AlNaO6Pb2 (R3)
functional: TASK
mean electron effective mass: 0.32 electron masses

CrLu2O6 (I-42m)
functional: r2SCAN meta-GGA
mean electron effective mass: 1.53 electron masses

Si5Sn (I-4m2)
functional: HSE06 hybrid DFT
mean electron effective mass: 0.28 electron masses

Mo3WN8 (P-6m2)
functional: DFT (PBEsol)
remark: doubtful
mean electron effective mass: 0.61 electron masses

Hf2La2O5Se2 (I4/mmm)
functional: DFT-LDA
mean electron effective mass: 0.56 electron masses

YCuS2 (P-421m)
functional: r2SCAN+D3(BJ)
mean electron effective mass: 0.41 electron masses

AgLaS3Sr (C2/m)
functional: PBEsol+D3(BJ)
mean electron effective mass: 0.45 electron masses

CdMg2Se4Zn (P-4m2)
functional: r2SCAN+D4
mean electron effective mass: 0.17 electron masses

CaSrGe (F-43m)
functional: HSE06 hybrid DFT
mean electron effective mass: 0.46 electron masses

Br2Li4NNa (R-3m)
functional: TASK
remark: doubtful
mean electron effective mass: 0.49 electron masses

Li2PbSb2Sr (P-3m1)
functional: r2SCAN meta-GGA
remark: doubtful: two programs disagree under PBEsol
mean electron effective mass: 0.19 electron masses

B3GaN4 (Cm)
functional: mTASK
remark: doubtful
mean electron effective mass: 0.46 electron masses